Computed values

amorphous InGaZnO4 (cooled at 3 K/ps), O atom (bonded to 1 In, 2 Ga and 1 Zn at 1.93 to 2.46 Å), defect-free, quenched sample 7 by r²SCAN (remark: such values missed their lab check; a learned potential made the glass; the sign means little, as η is near 1) => ¹⁷O quadrupolar coupling constant C_Q -2.65 MHz, quadrupolar asymmetry 0.91